Computed values

Within DFT-r2SCAN, L12 PtCo₃ is found to have a m(Co) of 2.12 Bohr magnetons and a m(Pt) of 0.36 Bohr magnetons. hexagonal Zn₂Pt₃Y [#191] was studied in DFT-r2SCAN, where its C_abs/V of a small sphere in water (400–700 nm) equals 19 μm²/μm³ and its C_abs/V of a small sphere in water (700–1350 nm) equals 4.8 μm²/μm³.